DFT results

- La<sub>2</sub>AuZnSi<sub>2</sub> (P-6m2): r²SCAN mean atomic volume 23.1 Å³ per atom
- Co<sub>2</sub>Cu<sub>3</sub>Ni<sub>3</sub> (Pm): r2SCAN+rVV10 total magnetic moment per atom 0.70 μB per atom
- BaHfSb<sub>2</sub>O<sub>8</sub> (C2/m), +0.75% biaxial strain in the (001) plane: PBEsol calculated bandgap energy 2.31 eV
- FeCdSi<sub>5</sub> (Ama2): optPBE-vdW formation energy per atom 0.26 eV/atom
- Mn<sub>6</sub>FeGaO<sub>2</sub> (Fm-3m): r²SCAN mean atomic volume 12.9 Å³ per atom
- ferrous chloride (FeCl<sub>2</sub>), 2D sheet: PBEsol total magnetic moment per atom 1.33 μB per atom
- KYIn<sub>2</sub>Cl<sub>6</sub> (R3): PBEsol hole conductivity effective mass (directional harmonic mean) 2.693 m0
- BaPdF<sub>5</sub> (Immm): r²SCAN formation energy per atom -2.66 eV/atom
- lithium arsenate (Li<sub>3</sub>AsO<sub>4</sub>) (P-43n): HSE06 calculated smallest direct gap 6.031 eV, median of the energy distribution of optical transitions 12.54 eV
- LaAlS3 (R-3c), -3% uniaxial strain along [1-100]: PET-MAD-S 1.6 (machine-learned potential) ΔE vs. the undeformed cell 5.519 meV atom⁻¹, uniaxial stress σ (positive in tension) -2.977 GPa
- LiGe2P3 (Imm2): HSE06 mean atomic volume 20.3 Å³ per atom
- ordered ZnGa<sub>1.5</sub>Al<sub>0.5</sub>In (Immm): OFR2 mean density of states in a window of roughly ±0.2 eV centred on E<sub>F</sub> 0.328 states/eV per atom
- UCd<sub>2</sub>O<sub>5</sub> (C2/c), +2% biaxial strain in the (001) plane: r²SCAN (remark: without LO-TO splitting) highest-frequency Γ mode without LO–TO splitting 709 cm-1
- PtAu2InBi (P3m1): OFR2 mean density of states in a window of roughly ±0.2 eV centred on E<sub>F</sub> 0.412 states/eV per atom
- MgTe<sub>2</sub>O<sub>5</sub> (C2/c): PBEsol mass per unit volume 5.312 g cm⁻³, average nearest-neighbor distance ⟨d<sub>NN</sub>⟩ 1.935 Å, cell length a 8.303 Å, b-axis length 11.06 Å, c-axis length 5.201 Å, angle between the a and c axes of the conventional cell 109.8 °
- ordered Mg<sub>0.25</sub>Cd<sub>0.5</sub>Zn<sub>0.25</sub>S (P-42m), on the lattice of MgCd2ZnSe4: GAM elastic stiffness constant C<sub>33</sub> 42.48 GPa, elastic stiffness constant C<sub>44</sub> 20.97 GPa, VRH Poisson's ratio 0.189, polycrystalline longitudinal sound velocity 3.833 km s⁻¹, transverse elastic wave velocity in the polycrystal 2.374 km s⁻¹, θ<sub>D</sub> from the mean sound velocity 254.5 K